Simulation summary

GaTaO4 (I41md), W substituting for Ta, 1 in 8; RS-DDH (remark: doubtful: the result may have an error that comes from the set-up or the analysis); highest spin magnetic moment among all atomic sites: 0.529 Bohr magnetons